DFT results

[r2SCAN] GeSeS (110) surface [I2₁2₁2₁]: surface energy γ = 0.42 J/m²
[r2SCAN] Mo₂SiAs (11-24) surface [P-6m2]: surface energy γ = 2.16 J/m²